DFT results

Task: estimate the rev-vdW-DF2 result for W4N8H7 (No. 160).
Answer: magnetic moment 0.0 μB per atom

Q: What does DFT (r2SCAN) give for Pb8NiSi6O21 (R-3c) (remark: the magnetic order is undecided)?
A: The magnetic moment is 0.0 μB per atom.

Task: estimate the DFT (r2SCAN) result for wurtzite carborundum.
Answer: magnetic moment 0.0 μB per atom

Task: estimate the r2SCAN+U result for Zn3Ni13O16 (No. 229).
Answer: magnetic moment 0.0 μB per atom

Q: What does DFT (r2SCAN) give for AgPdAuO4 (No. 10)?
A: The magnetic moment is 0.0 μB per atom.

Task: estimate the r2SCAN+rVV10 result for Pt2SnS6 (No. 164).
Answer: magnetic moment 0.0 μB per atom

Task: estimate the DFT (r2SCAN) result for WFe2B3 (No. 63).
Answer: magnetic moment 0.0 μB per atom

Q: What does rev-vdW-DF2 give for As2Se (No. 12)?
A: The magnetic moment is 0.0 μB per atom.

Q: What does r2SCAN+U give for Pb2MgMoO6 (No. 62)?
A: The magnetic moment is 0.0 μB per atom.

Task: estimate the DFT (r2SCAN) result for TiVSi4 (No. 22).
Answer: magnetic moment 0.0 μB per atom

Q: What does hybrid DFT (HSE06) give for CsInSi7Te12 (No. 1)?
A: The magnetic moment is 0.0 μB per atom.

Task: estimate the DFT (r2SCAN) result for Zr4B6S (No. 187).
Answer: magnetic moment 0.0 μB per atom

Task: estimate the DFT (r2SCAN) result for Na2PdAu3 (No. 166).
Answer: magnetic moment 0.0 μB per atom

Task: estimate the MS2 result for Zn7InCrSn3ON11 (No. 31).
Answer: magnetic moment 0.0 μB per atom

Task: estimate the DFT (r2SCAN) result for WMo3Re4 (Pmm2).
Answer: magnetic moment 0.0 μB per atom

Q: What does r2SCAN+rVV10 give for tetradymite-type Bi2Te2Se (R-3m)?
A: The magnetic moment is 0.0 μB per atom.

Task: estimate the DFT (r2SCAN) result for KY2S3 (No. 164).
Answer: magnetic moment 0.0 μB per atom

Task: estimate the DFT (r2SCAN) result for HfTa5C5 (No. 12).
Answer: magnetic moment 0.0 μB per atom

Q: What does DFT (PBEsol) give for Ti6Os5Cd (P4/mmm)?
A: The magnetic moment is 0.0 μB per atom.

Q: What does r2SCAN+rVV10 give for RbPbAu3Si2Te6 (No. 149)?
A: The magnetic moment is 0.0 μB per atom.

Q: What does DFT (PBEsol) give for Sc2Be2Se (P-6m2)?
A: The magnetic moment is 0.0 μB per atom.

Task: estimate the r2SCAN+rVV10 result for GePo (P213).
Answer: magnetic moment 0.0 μB per atom

Q: What does r2SCAN+rVV10 give for BeTa4Se8 (F-43m)?
A: The magnetic moment is 0.0 μB per atom.

Task: estimate the DFT (r2SCAN) result for M-fergusonite thulium orthoniobate (remark: 4f moments left out).
Answer: magnetic moment 0.0 μB per atom

Task: estimate the DFT (r2SCAN) result for Re2OsIr (Pmm2).
Answer: magnetic moment 0.0 μB per atom

Q: What does r2SCAN+D4 give for ScSbS3 (No. 62)?
A: The magnetic moment is 0.0 μB per atom.

Task: estimate the DFT (r2SCAN) result for Na3AlNb2O6 (No. 166).
Answer: magnetic moment 0.0 μB per atom

Task: estimate the hybrid DFT (HSE06) result for HgTiO3 (R-3).
Answer: magnetic moment 0.0 μB per atom

Q: What does DFT (r2SCAN) give for LiTi6C5O2 (No. 166)?
A: The magnetic moment is 0.0 μB per atom.

Task: estimate the r2SCAN+rVV10 result for KB18N18(N3) (No. 6).
Answer: magnetic moment 0.0 μB per atom

Q: What does DFT (r2SCAN) give for ScHf2ZrC4 (No. 166)?
A: The magnetic moment is 0.0 μB per atom.

Q: What does DFT (r2SCAN) give for SrLaNiH5 (No. 14)?
A: The magnetic moment is 0.0 μB per atom.